Formula & Symmetry & Case & Functional & Remark & Magnetic moment per atom [μ_B/atom] & lab value \\
\hline
(0001) Fe2Ni7 surface & P-31m & 12.0 Å slab & optB88-vdW & - & 1.11 & - \\
GaMnNi3 & - & thin film exposing the (110) face, ~8 Å thick, indexed on the ordered crystal's axes, outermost Ni replaced by Pd & GGA-PBEsol & - & 0.78 & - \\
(100) CrIr3 surface & Pmmn & 8.5 Å slab & vdW-DF-C09 & - & 0.19 & - \\
Co3Rh & P4/mmm & - & OFR2 & - & 1.46 & - \\
Mn2Ni4Zn3 & C2/m & - & r²SCAN & - & 0.94 & - \\
(110) FeIr2Ni8 surface & C2/m & 10.3 Å slab & GGA-PBEsol & doubtful & 0.74 & - \\
orthorhombic CuGeO3 & Pmma & sheet, 1 layer & HSE12 & not the ground state & 0.20 & - \\
(11-20) Co2Fe surface & P-3m1 & 7.9 Å slab & r²SCAN & - & 2.24 & - \\
MgFeRhPt & F-43m & (110) surface, 6.4 Å film & HISS & doubtful: the cells may be in different spin or electronic states, so their differences needn't come from the stated change & 1.11 & - \\
(110) ordered CoGa0.8Al0.2 surface & P4/mmm & 4.0 Å slab & HSE & - & 0.84 & - \\
FeCo4Pt & P6/mmm & (10-10) surface, 13.8 Å film & HSE & doubtful: the cells may be in different spin or electronic states, so their differences needn't come from the stated change & 1.90 & - \\
N2VZr & P4/mmm & - & SCAN & - & 0.55 & - \\
(11-20) Co3Cu surface & R-3m & 7.4 Å slab & AM05 & - & 1.25 & - \\
CCr2Ga & R-3m & - & TM & - & 0.44 & - \\
Fe2HfSi2 & Pbcm & - & TM & - & 0.25 & - \\
CuNb2O6 & - & (100) film, about 11 Å thick (on the ordered crystal's own axes) & GGA-PBEsol & not the ground state & 0.11 & - \\
AlNi8 & I4/mmm & - & HISS & - & 0.61 & - \\
CrP4 & - & (001) film, about 11 Å thick & vdW-DF-cx & - & 0.11 & - \\
CoFe12Ni3 & Pm-3m & - & LDA & - & 2.02 & - \\
ErSiTi & P4/nmm & - & r²SCAN & - & 1.16 & - \\
Ra2LaOsO6 & Fm-3m & (110) surface, 6.1 Å film & PBEsol+SOC & not the ground state & 0.26 & - \\
CoCuSn4 & - & thin film exposing the (11-20) face, parent-cubic {110} orientation, thickness of about 9 Å, with replacement of the outermost tin by silver & r²SCAN & doubtful & 0.09 & - \\
Co2MnSe6 & C2/m & - & HISS & doubtful: the cells may be in different spin or electronic states, so their differences needn't come from the stated change & 0.21 & - \\
(001) FeGeNb surface & Pnma & 10.5 Å slab & GGA-PBEsol & doubtful & 0.33 & - \\
Li2O12Ru3Sc2Ti & P1 & - & r²SCAN & - & 0.30 & - \\
(10-10) AuGdSn surface & P63mc & 12.1 Å slab & HSE & - & 2.43 & - \\
AsSbSe2U2 & P21/m & - & GGA-PBEsol & - & 0.81 & - \\
Ni4Cu & I4/m & (110) surface, 7.8 Å film & GGA-PBEsol & - & 0.48 & - \\
BaFeO5Sr2 & Immm & - & r²SCAN & doubtful & 0.44 & - \\
Co5Cr & P1 & - & GGA-PBEsol & doubtful & 0.74 & - \\
AlFe3 & P63/mmc & - & LDA & - & 1.70 & AlFe3 (Fm-3m): saturation moment per atom 1.3 μB \\
(100) Mn2O8WZr surface & Cmmm & 9.7 Å slab & HSE & not the ground state & 0.67 & - \\